DFT results

DFT-r2SCAN predicts that Se4TeZn5 (I-4m2, tetragonal) (remark: signs depend on the cell's orientation) has a d31 coefficient for second-harmonic generation of -28.3 pm/V. DFT-r2SCAN predicts that LaO6Y3 (C2, monoclinic) (remark: signs depend on the cell's orientation) has a d16 coefficient for second-harmonic generation of -0.56 pm/V, a d22 coefficient for second-harmonic generation of 0.16 pm/V, a d23 coefficient for second-harmonic generation of 0.16 pm/V and a d14 coefficient for second-harmonic generation of 0.01 pm/V. DFT-r2SCAN predicts that N4SrWZn2 (I-42m, tetragonal) (remark: signs depend on the cell's orientation) has a d14 coefficient for second-harmonic generation of -22.9 pm/V. DFT-r2SCAN gives trigonal potassium lithium sulfate (remark: signs depend on the cell's orientation) a d33 coefficient for second-harmonic generation of 0.73 pm/V, a d31 coefficient for second-harmonic generation of -0.47 pm/V and a d11 coefficient for second-harmonic generation of 0.41 pm/V. DFT-r2SCAN gives half-Heusler GeIrNb (remark: signs depend on the cell's orientation) a d14 coefficient for second-harmonic generation of 83.3 pm/V. DFT-r2SCAN gives LaO4ScSr (Cmc2_1, orthorhombic) (remark: signs depend on the cell's orientation) a d32 coefficient for second-harmonic generation of -1.45 pm/V, a d33 coefficient for second-harmonic generation of 0.79 pm/V and a d31 coefficient for second-harmonic generation of -0.13 pm/V. DFT-r2SCAN gives Ag2BeGeS4 (I-4) (remark: signs depend on the cell's orientation) a d14 coefficient for second-harmonic generation of 21.1 pm/V and a d31 coefficient for second-harmonic generation of 18.9 pm/V. DFT-r2SCAN gives Tl3AsSe3 (thallium arsenic selenide) (R3m, rhombohedral) (remark: signs depend on the cell's orientation) a d31 coefficient for second-harmonic generation of -65.1 pm/V, a d33 coefficient for second-harmonic generation of -45.9 pm/V and a d22 coefficient for second-harmonic generation of -19.4 pm/V. DFT-r2SCAN gives FeGe4P4 (P1, triclinic) (remark: signs depend on the cell's orientation) a d22 coefficient for second-harmonic generation of -130 pm/V, a d11 coefficient for second-harmonic generation of -75.5 pm/V, a d33 coefficient for second-harmonic generation of -57.2 pm/V, a d16 coefficient for second-harmonic generation of -41.0 pm/V, a d12 coefficient for second-harmonic generation of -34.6 pm/V and a d23 coefficient for second-harmonic generation of -30.7 pm/V. DFT-r2SCAN gives CdS (cadmium sulphide) (P6_3mc, hexagonal) (remark: signs depend on the cell's orientation) a d33 coefficient for second-harmonic generation of 15.4 pm/V and a d31 coefficient for second-harmonic generation of -8.02 pm/V. DFT-r2SCAN predicts that BeS (beryllium sulphide) (P6_3mc, hexagonal) (remark: signs depend on the cell's orientation) has a d33 coefficient for second-harmonic generation of 3.24 pm/V and a d31 coefficient for second-harmonic generation of -1.49 pm/V. DFT-r2SCAN predicts that Bi7Ta3O18 (P1) (remark: signs depend on the cell's orientation) has a d32 coefficient for second-harmonic generation of -1.42 pm/V, a d12 coefficient for second-harmonic generation of 1.10 pm/V, a d13 coefficient for second-harmonic generation of 0.90 pm/V, a d11 coefficient for second-harmonic generation of -0.88 pm/V, a d31 coefficient for second-harmonic generation of -0.59 pm/V and a d33 coefficient for second-harmonic generation of -0.58 pm/V. DFT-r2SCAN predicts that P10Si7Sr (P1, triclinic) (remark: signs depend on the cell's orientation) has a d11 coefficient for second-harmonic generation of -86.6 pm/V, a d23 coefficient for second-harmonic generation of -78.8 pm/V, a d31 coefficient for second-harmonic generation of 58.3 pm/V, a d32 coefficient for second-harmonic generation of 46.0 pm/V, a d12 coefficient for second-harmonic generation of 44.0 pm/V and a d33 coefficient for second-harmonic generation of -40.4 pm/V. DFT-r2SCAN gives verneite (Al2Ca3F14Na2) (remark: signs depend on the cell's orientation) a d14 coefficient for second-harmonic generation of 0.04 pm/V. DFT-r2SCAN gives Cs2LiO4P (Cmc2_1, orthorhombic) (remark: signs depend on the cell's orientation) a d33 coefficient for second-harmonic generation of -1.71 pm/V, a d31 coefficient for second-harmonic generation of 1.55 pm/V and a d32 coefficient for second-harmonic generation of -0.63 pm/V. DFT-r2SCAN gives LiGaO2 (lithium gallium oxide) (Pna2_1, orthorhombic) (remark: signs depend on the cell's orientation) a d33 coefficient for second-harmonic generation of 1.02 pm/V, a d32 coefficient for second-harmonic generation of -0.33 pm/V and a d31 coefficient for second-harmonic generation of 0.05 pm/V.